First-principles data

With MACE-MPA-0+D3(BJ) (machine-learned potential), we obtain for trigonal H₂CdO₂ in P3̄m1 (+1% biaxial strain in the (0001) plane) a strain-induced change in total energy of 0.900 meV atom⁻¹ and a mean in-plane normal stress in the tension-positive convention of 1.420 GPa.
Calculations on orthorhombic Hf₂ZrNbO₈ in Pmm2 (+1.2% biaxial strain in the (010) plane) with DFT (LDA) yield a strain-induced change in total energy of 3.077 meV atom⁻¹ and a mean in-plane normal stress in the tension-positive convention of 4.072 GPa.